First-principles data

adsorbed N₂H₄ on bare Pt(111) (adsorbed without dissociation, 0.94/nm²) was studied in vdW-DF2, where its shortest bond from adsorbate N to surface Pt equals 2.18 Å.